GeSb in Fm-3m (+2% biaxial strain in the (001) plane) was studied in RPBE+SOC (remark: doubtful: it includes the strain energy of another functional's geometry), where its E$_{strain}$ equals 0.730 meV per atom.